Crystal & Case & Method & Remark & Shortest bond length N-Ga [Å] & Longest bond length N-Ga [Å] & Bond length N-Al (to the adsorbate) [Å] \\
\hline
bare GaN(10-10) & surface N atom (bonded to 3 Ga, and to Al of the adsorbate; level with the adsorbate-free surface's top heavy atom) beside reacted AlMe2(OiPr) (split into C4H10AlO (on Ga and N) and CH3 (on Ga)), coverage 1.01 per nm² & r²SCAN+rVV10 & other products may be lower & 1.95 & 1.98 & 1.89 \\